boron nitride (space group Fmm2), +3% shear strain between [100] and [010] | LDA | hole mass (harmonic mean over directions) 0.896 m_e | energy relative to the unstrained cell 0.342 meV/atom | shear stress 0.421 GPa
ScGeBiTe4, ultrathin sheet, +3% biaxial strain in its plane | GGA-PBEsol | hole mass (harmonic mean over directions) 0.533 m_e | energy relative to the unstrained cell 11.76 meV/atom | mean in-plane stress, positive in tension 2.814 N/m
C20H17ClN2O4 (space group P1), at 4 GPa | r²SCAN+D3(BJ) (remark: doubtful) | hole mass (harmonic mean over directions) 2.319 m_e
silver cyanide (space group P6mm) | PBEsol+D3(BJ) (remark: doubtful: it relaxed to a cell whose proportions differ from the given one's by over 8%) | hole mass (harmonic mean over directions) 1.242 m_e | elastic constant C11 34.21 GPa | elastic constant C12 10.94 GPa | elastic constant C13 6.39 GPa | elastic constant C33 609.6 GPa
BaTlO6I (space group P312) | GGA-PBEsol (remark: doubtful) | hole mass (harmonic mean over directions) 5.537 m_e
C28H24N2O4S4 (space group P-1), at 3 GPa | r²SCAN+rVV10 (remark: doubtful) | hole mass (harmonic mean over directions) 6.481 m_e
beta-Ge3N4 (space group P63/m) | r²SCAN (remark: doubtful) | hole mass (harmonic mean over directions) 5.664 m_e
InGaAl4As4P2 (space group Cm) | r²SCAN | hole mass (harmonic mean over directions) 0.261 m_e | median energy of the optical transitions 4.774 eV